Simulation summary

Within DFT (r2SCAN), the negative Frank partial dislocation in germanium (Fd-3m) (Burgers vector 1/3⟨111⟩, line along ⟨110⟩, fault plane (111), core structure: 5/7 ring, with every atom fourfold, dipole array with cores 17 Å apart) (remark: not checked against measurements; the cell has little or no gap, so it may not be converged) is found to have a shortest Ge-Ge bond (at the core) of 2.36 Å and a longest Ge-Ge bond (at the core) of 2.69 Å.